Computed values

formula  symmetry  functional  cell volume per atom [Å³/atom]
CdSr4O5  C2/m, no. 12  r2SCAN  16.4
Cs2KMoBrCl5  I4mm, no. 107  optPBE-vdW  32.9
Co2AlGa  Fm-3m, no. 225  PBEsol  11.3
PtPd4MgGe  P4/mmm  PBEsol  15.5